DFT results

r²SCAN gives N substituting for O together with added F near the amorphous SiO$_2$/amorphous InGaZnO$_4$ interface (structural model 2) (within non-crystalline InGaZnO$_4$, 6.4 Å from interface no. 1) (remark: one site in one model; the glass itself may hold the carrier; includes a wider rearrangement of the stack; an unsure charge correction; its depth differs with its charge; the same calculation in HSE06 missed its lab check) a transition level above valence band of amorphous InGaZnO4 (+3/-2) of 0.74 eV.
HSE predicts that a Ga vacancy near the interface of amorphous Al2O3 on amorphous InGaZnO4 (0.4 Å into the amorphous InGaZnO4 from interface 1) (remark: one site in one model; the glass itself may hold the carrier; includes a wider rearrangement of the stack; this method missed its lab check) has a transition level above valence band of amorphous InGaZnO4 (+1/-1) of 1.99 eV, a transition level above valence band of amorphous InGaZnO4 (+1/-3) of 2.00 eV and a transition level above valence band of amorphous InGaZnO4 (-1/-3) of 2.01 eV.